Calculated properties

| compound | symmetry | case | theory | remark | change in the work function from the clean surface's [eV] |
|---|---|---|---|---|---|
| cobalt | Fm-3m, No. 225 | Sn impurity on the (111) surface, unreconstructed, with the B step (close-packed, with a triangular microfacet), on the vicinal (332) surface with terraces 11.3 Å wide, one Sn per 7.3 Å of step, with Sn attached to the step as an adatom | PBEsol | converged only to about 0.04 eV | -0.03 |
| Ru | P63/mmc | adsorbed atomic Si on the (0001) surface, unreconstructed, with the A step (close-packed, with a square microfacet), on the vicinal (01-19) surface with terraces 10.5 Å wide on average, between A and B steps in turn, one Si per 8.1 Å of step, with Si at the step, bonded to 2 Ru of the step's foot, 2 Ru of the step's edge and 1 Ru of the terrace | PBEsol | converged only to about 0.04 eV | 0.04 |